Computed values

When Ga4PN2Sb (R3m) is calculated with DFT (r2SCAN) (remark: doubtful: the cells may differ in a second way, such as a distortion that only some of them made, so their differences needn't come from the stated change; without LO-TO splitting), the highest optical phonon frequency at Γ is 701 cm⁻¹.